amorphous indium-gallium oxide (1:5 In:Ga), In atom (bonded to 5 O; 3.37 Å from the defect) at an O vacancy holding one H (charge -1; as H on metal; the missing O was bonded to 3 Ga; nearest metals Ga at 2.1 Å, Ga at 2.2 Å, Ga at 2.3 Å, Ga at 3.1 Å and Ga at 3.7 Å) | LAK on r²SCAN geometries (remark: such values missed their lab check, which had only other elements; a learned potential made the glass; metals trap two of the electrons, and in HSE06 such forms are almost never as stable as charge +1; includes a lasting rearrangement of the glass; the sign means little, as η is near 1) | ¹¹⁵In quadrupolar coupling constant C_Q 205 MHz